Simulation summary

| compound | case | functional | remark | result |
|---|---|---|---|---|
| the reaction Al(CH3)3* → Al(CH3)2* + CH3* on Al/Ni-terminated NiAl(110) precovered with 5.3 CH3 per nm² | 0.94 nm² cell | harmonic transition-state theory on RPBE//rev-vdW-DF2 | the saddle has no imaginary mode on a rigid slab; may be too fast, as any rise to the separated fragments isn't counted; the reactant is unbound in this method, so this means little | log10 of the forward rate constant in s⁻¹ (200 °C) 10.8; log10 of the forward rate constant in s⁻¹ (300 °C) 11.0; log10 of the forward rate constant in s⁻¹ (400 °C) 11.2 |
| low-k organosilicate glass (SiCOH) with a 2:3 CH3:Si ratio (Si27C18O45H54 supercell) | one H2O molecule | transition-state theory on PBE0-D3(BJ) on r²SCAN+rVV10 geometries | not checked against measurements; the glass is a bond-switching model; uncertain by an order of magnitude or more; a real film may be far more permeable; in some cells a lower path may be missing, or the top is approximate, as no saddle converged | log10 of the permeability in mol/(m s Pa) (dilute gas, 200 °C, median over 5 cells) -14.4; log10 of the permeability in mol/(m s Pa) (dilute gas, 400 °C, median over 5 cells) -14.2 |
| pristine p(2×2)-reconstructed Si(100) with buckled dimers | Si atom (in C3H9Si; bonded to 3 C, and to Si of the surface) of reacted SiMe3F (split into C3H9Si (on Si) and F (on Si)), coverage 0.85 per nm² | HSE06 ΔSCF on r²SCAN+rVV10 geometries | not checked against measurements; other products may be lower | core-level Si 2p3/2 binding-energy shift (relative to Si bonded to F and 3 C in gaseous SiMe3F) -2.26 eV |
| N2O adsorbate on hexagonal La2O3(0001) bearing 10.0 OH per nm² from hydroxylation | coverage 0.83 per nm², intact | ωB97M-V//r²SCAN+rVV10 | not checked against measurements; one of several forms of this termination; the surface is metastable, as it has a lower form | adsorption energy (negative if bound) -0.33 eV |
| B at the coincidence interface of Ir(111) with N-terminated TiN(111) | most stable site, one solute atom per 1.02 nm², matched at 16:13 surface cells, rotated by 13.9°, TiN strained by 0.8% and 0.8% | DFT (r2SCAN) | an idealized interface, with no sites tried inside the TiN | shortest B-N distance from the solute 1.37 Å; Bader charge of the B solute 1.34 e; Voronoi volume of the B solute 16.3 Å³ |
| the aqueous cleavage of the Si-N bond of Si(NHSiH3)3-NH2 (a cluster model of silicon nitride) by water (helped by NH4⁺) | 3 further explicit waters, etchant at 1 mol/L, associative path | ωB97M-V/C-PCM//B3LYP-D4 | this method missed its lab check; the vibrations don't confirm a saddle; ωB97M-V's Si-N barriers are far below those from measured etch rates | Gibbs energy barrier at 25 °C (largest rise from the reactants or any minimum reached first) 63.3 kJ/mol; log10 of the Eyring rate per bond in s⁻¹ (25 °C, 1 mol/L of etchant) 1.7 |
| bond scission of adsorbed Al(CH3)2ClF that gives Al(CH3)ClF* and CH3* on the Al-terminated (110) surface of Al3Ta | - | harmonic transition-state theory on rev-vdW-DF2 | this method missed its lab check on barriers | log10 of the forward rate constant in s⁻¹ (200 °C) 2.2; log10 of the forward rate constant in s⁻¹ (300 °C) 3.8; log10 of the forward rate constant in s⁻¹ (400 °C) 5.0; log10 of the backward rate constant in s⁻¹ (300 °C, per site at unit coverages) 1.6 |
| a free-standing (110) film of 8 cation layers cut from anatase (I41/amd) TiO2 | bare | r²SCAN+rVV10 | not checked against measurements | mean bond length in cation layer 1 (counted from the surface, mean of both faces) 1.811 Å; mean bond length in cation layer 2 (counted from the surface, mean of both faces) 1.956 Å; mean bond length in cation layer 3 (counted from the surface, mean of both faces) 1.929 Å; mean bond length in cation layer 4 (counted from the surface, mean of both faces) 1.945 Å |
| amorphous SiN:H containing 20 at.% hydrogen (modeled as Si44N62H26) | reaction Si-N + H2O → Si-OH + H-N of one molecule with one Si-N bond, at one 1.71 Å bond picked as typical, with the attacked Si bonded to 4 N, and the leaving N to 3 Si at angles of 111° and 131° to the bond | PBE0-D3(BJ) on r²SCAN+rVV10 geometries | the glass is a bond-switching model; the attacked bond doesn't fully break | calculated gap of the cell at Γ (at the transition state) 5.95 eV; calculated gap of the cell at Γ (in the product) 5.93 eV |
| the reaction Mo(PhMe)2* → Mo(cyclo[C(CH2)CHCHCHCHCH])(PhMe)* + H* on Mo(110) | - | rev-vdW-DF2 | - | C-H distance in the transition state (breaking bond) 1.46 Å; magnitude of the transition state's imaginary frequency (rigid slab) 943 cm-1; net Bader charge on the adsorbate in the transition state -0.77 e; zero-point correction to the forward barrier -0.13 eV |
| clean W(110) surface | reaction SiH3(NiPr2) → SiH2(NiPr2)* + H* (SiH3(NiPr2) = (diisopropylamino)silane) at a full inhibitor layer of (dimethylamino)trimethylsilane (bound by SiMe3(NMe2) → SiC5H14N* + ½ H2; 2.0 per nm²), 1.48 nm² cell, gas at 10 Pa | transition-state theory on rev-vdW-DF2//r²SCAN+rVV10 | not checked against measurements; an unconfirmed saddle; other bonds change too; the inhibitors move aside, over an unknown barrier; with estimated vibrations | log10 of the reverse rate constant in s⁻¹ (250 °C) 4.4 |
| Cl on O's site in amorphous In-Zn oxide (In:Zn = 1:2) | mean over sites, Fermi level at the conduction band minimum, against ½Cl2 and ½O2 | DD-PBE0 | a learned potential made the glass; not checked against measurements | formation energy (charge +1) 1.50 eV |